{"compound": "Ni1 Pd1 Si1", "space_group": "P-62m", "method": "r²SCAN+rVV10", "remark": "doubtful: the cell and its end members may not have kept one structure", "ΔH_mix relative to Pd2Si (P-62m) and Ni2Si (P-62m) [meV atom⁻¹]": 125.4}